N-incorporated SiO$_{2}$ on the polar surfaces of 4H-SiC, Si atom (bonded to 4 O at 1.61 to 1.75 Å; 2.5 Å from the defect's centre; 4.6 Å into the amorphous SiO2 from the interface at the Si face (0001) of 4H-SiC) at an O vacancy (charge +1; spin moment 1 μB; 5.4 Å into the amorphous SiO2 from the interface at the C face (000-1) of 4H-SiC) in a stack
functional: PBEsol ΔSCF on HSE06 geometries
remark: atoms' shifts narrowly missed their lab check; one small model of the interface; the carrier is trapped on other atoms nearby; the frozen core made Si's shifts 12% too large in test molecules; includes this model's interface dipole
Si 2p binding energy shift due to final-state effects, relative to the average inside the 4H-SiC with the defect absent: 1.29 eV